{"compound": "CaFe2O4", "space_group": "P21", "method": "r2SCAN+U", "maximum local magnetic moment [μB]": 3.69, "saturation magnetisation μ_0M_s [T]": 0.00, "E(lowest non-FM order) − E(FM) [meV per magnetic atom]": -266, "expt.": "CaFe2O4 (Pnma): ordered moment = 4 μB (for Fe, 4.2 K)"}
{"compound": "Ra3As2S8", "space_group": "P2_1/c", "method": "r2SCAN+rVV10", "average volume per atom [Å^3/atom]": 28}
{"compound": "CsCaI3", "space_group": "Pm-3m", "method": "HSE06 hybrid DFT", "calculated direct band gap [eV]": 5.08}
{"compound": "PdPtZn", "space_group": "Pnma", "method": "DFT (PBE)", "average volume per atom [Å^3/atom]": 15}
{"compound": "Th7Ni3", "space_group": "P63mc", "method": "r2SCAN meta-GGA", "formation energy per atom [eV atom⁻¹]": -0.3}
{"compound": "RbTlCa2F6", "space_group": "Fm-3m", "method": "r2SCAN0", "average volume per atom [Å^3/atom]": 17}
{"compound": "RbAsCl6", "space_group": "R-3m", "method": "DD-r2SCANH with spin-orbit coupling", "calculated VBM–CBM gap [eV]": 2.9}
{"compound": "Ba2InBr5", "space_group": "I4/mcm", "method": "HSE06 hybrid DFT", "calculated VBM–CBM gap [eV]": 4.0}
{"compound": "Ta5Pd4Si4", "space_group": "I4/m", "method": "DFT (PBE)", "average volume per atom [Å^3/atom]": 16}
{"compound": "Rb3Mo2Br9", "space_group": "R3m", "method": "r2SCAN+rVV10", "formation energy per atom [eV atom⁻¹]": -1.3}
{"compound": "Zr3TaSe6", "space_group": "P6_322", "method": "DFT (PBE)", "calculated VBM–CBM gap [eV]": 0.0}
{"compound": "HfRuSb", "space_group": "P-62m", "method": "r2SCAN meta-GGA", "average volume per atom [Å^3/atom]": 19}
{"compound": "AgMgPtO4", "space_group": "Imma", "method": "r2SCAN meta-GGA", "formation energy per atom [eV atom⁻¹]": -1.1}
{"compound": "Ba2MoReO6", "space_group": "Fm-3m", "method": "r2SCAN+U", "B0 [GPa]": 172}
{"compound": "Ba2AuNbO6", "space_group": "I4/m", "method": "HSE06 hybrid DFT", "calculated direct band gap [eV]": 2.42, "mass density [g cm⁻³]": 7.48, "energy above the convex hull of competing phases [meV atom⁻¹]": 87}
{"compound": "LuNbO4", "space_group": "P4/nbm", "method": "r2SCAN meta-GGA", "magnetic moment [μB/atom]": 0.0}
{"compound": "K2ReN3", "space_group": "Cmcm", "method": "HSE06 hybrid DFT", "calculated VBM–CBM gap [eV]": 1.4}
{"compound": "Zr3GeO8", "space_group": "I-42m", "method": "r2SCAN meta-GGA", "formation energy per atom [eV atom⁻¹]": -3.3}
{"compound": "Li7NbN4", "space_group": "I-42m", "method": "r2SCAN meta-GGA", "calculated VBM–CBM gap [eV]": 3.7}
{"compound": "Be3Ti5Ta2N9", "space_group": "R3m", "method": "r2SCAN meta-GGA", "average volume per atom [Å^3/atom]": 9}
{"compound": "RbLuO2", "space_group": "P6_3/mmc", "method": "r2SCANh", "calculated VBM–CBM gap [eV]": 5.0}
{"compound": "Cs2MnSe4", "space_group": "I-42d", "method": "r2SCAN meta-GGA", "maximum local magnetic moment [μB]": 4.19, "saturation magnetisation μ_0M_s [T]": 0.00, "E(lowest non-FM order) − E(FM) [meV per magnetic atom]": -34}
{"compound": "CsNaCu6S4", "space_group": "R3m", "method": "DD-r2SCANH with spin-orbit coupling", "DD-r2SCANH minimum direct gap minus fundamental gap [eV]": 0.00}
{"compound": "Sm2Rh2Sn", "space_group": "P4/mbm", "method": "r2SCAN meta-GGA", "average volume per atom [Å^3/atom]": 22}